Calculated properties

Compound  Space group  Theory  Remark  Highest phonon wavenumber at q = 0 (without LO–TO splitting) [1/cm]
In6Ga2N  Fm-3m  DFT-PBEsol  without LO-TO splitting  212